At the HSE06 level, a (001) surface slab of Ni2AuCu8 (about 11 Å thick (on the ordered crystal's own axes), with Ag for the outermost Cu) shows an electron work function of 4.11 eV.

According to mBEEF, the (001) facet of orthorhombic YZn2Ge2 in Cmcm (6.0 Å film) has an electron work function of 4.31 eV.

According to HSE06, the (100) surface of CaRuNiGa2 in I-4m2 (8.3 Å film) has an electron work function of 3.85 eV.

According to vdW-DF2, a 2D sheet of monoclinic TaWS3Se in Pm (1 layer) (remark: doubtful) has an electron work function of 5.87 eV.

According to mBEEF, the (100) facet of tetragonal ordered InAs0.5Sb0.5 in P4/nmm (11.3 Å film) (remark: doubtful) has an electron work function of 4.46 eV.

At the HSE06 level, the (010) surface of Sb4Se3Te3 in Immm (6.0 Å film) shows an electron work function of 3.97 eV.

According to r²SCAN+SOC, the (110) surface of MgYPdAu in F-43m (4.8 Å film) has an electron work function of 3.21 eV.

At the LDA level, the (110) surface of LiScPdSn in F-43m (11.4 Å film) shows an electron work function of 2.64 eV.